Calculated properties

According to r2SCAN, WMnMoAl in F-43m (remark: without LO-TO splitting) has a highest-frequency Γ mode without LO–TO splitting of 319 cm^-1.